Computed values

Sn on Ga's site next to interstitial H in wurtzite GaN in P63mc (charge +1, spin 1/2, about Cs symmetry, nucleus: Ga with 4 N at 1.93 to 1.95 Å, 3.27 Å from the atom with the most spin, mean of 2 alike) was studied in PBEsol on HSE06 geometries (remark: this charge is never the stable one; the isotropic part lacks core polarization), where its isotropic ⁶⁹Ga hyperfine coupling a equals 40.3 MHz and its axial ⁶⁹Ga hyperfine coupling b (A∥ = a + 2b) equals 3.20 MHz. Within PBEsol on HSE06 geometries, the (Vac(O)–Li(Ga)) defect complex in beta-gallium(III) oxide (charge +2, spin 1, on the Ga site with 4 O at a mean 1.84 Å and the O site with 3 Ga at a mean 1.91 Å, about Cs symmetry, nucleus: Ga with 4 O at 1.83 to 1.89 Å, 1.89 Å from the atom with the most spin, mean of 2 alike) (remark: the isotropic part lacks core polarization) is found to have an isotropic ⁶⁹Ga hyperfine coupling a of -32.6 MHz and an axial ⁶⁹Ga hyperfine coupling b (A∥ = a + 2b) of 0.70 MHz. W on In's site next to Zn on Ga's site in InGaZnO4 in P2/m (Ga and Zn ordered in rows, charge +1, spin 1/2, on the In site with 6 O at a mean 2.19 Å, about C1 symmetry, nucleus: Ga with 5 O at 1.84 to 2.12 Å, 3.63 Å from the atom with the most spin) was studied in PBEsol on HSE06 geometries (remark: the isotropic part lacks core polarization), where its isotropic ⁶⁹Ga hyperfine coupling a equals 33.8 MHz and its axial ⁶⁹Ga hyperfine coupling b (A∥ = a + 2b) equals 1.62 MHz. Within DD-PBE0 on HSE06 geometries, the (Vac(P)–Mg(Ga)) defect complex in cubic gallium(III) phosphide (charge -1, spin 1/2, about Cs symmetry, nucleus: Ga with 4 P at 2.36 to 2.37 Å, 3.98 Å from the atom with the most spin) (remark: the isotropic part lacks core polarization) is found to have an isotropic ⁶⁹Ga hyperfine coupling a of 84.3 MHz and an axial ⁶⁹Ga hyperfine coupling b (A∥ = a + 2b) of 3.71 MHz. Within r2SCAN on HSE06 geometries, the Ga(P) defect in zinc-blende indium(III) phosphide in F-43m, cubic (charge -1, spin 1/2, about C1 symmetry, nucleus: Ga with 4 In at 2.52 to 2.68 Å, part of the defect and with the most spin) (remark: the isotropic part lacks core polarization; in a test radical the isotropic part was over 25% off the all-electron value) is found to have an isotropic ⁶⁹Ga hyperfine coupling a of -85.5 MHz and an axial ⁶⁹Ga hyperfine coupling b (A∥ = a + 2b) of 85.7 MHz. The (Mg(Si)–Ga(Si)) defect complex in 4H-silicon carbide in P6₃mc, hexagonal (4H polytype, charge 0, spin 3/2, on the hexagonal site of Si and the quasi-cubic site of Si, about Cs symmetry, nucleus: Ga with 4 C at 1.99 Å, part of the defect, 1.99 Å from the atom with the most spin) was studied in DD-PBE0 on HSE06 geometries (remark: the isotropic part lacks core polarization), where its isotropic ⁶⁹Ga hyperfine coupling a equals -31.6 MHz and its axial ⁶⁹Ga hyperfine coupling b (A∥ = a + 2b) equals 2.83 MHz. Within DD-PBE0 on HSE06 geometries, Na on Ga's site in zinc-blende GaAs in F-43m (charge -1, spin 1/2, about C3v symmetry, nucleus: Ga with 4 As at 2.45 to 2.46 Å, 4.2 Å from the atom with the most spin, mean of 3 alike) (remark: the isotropic part lacks core polarization) is found to have an isotropic ⁶⁹Ga hyperfine coupling a of -7.45 MHz and an axial ⁶⁹Ga hyperfine coupling b (A∥ = a + 2b) of -0.33 MHz.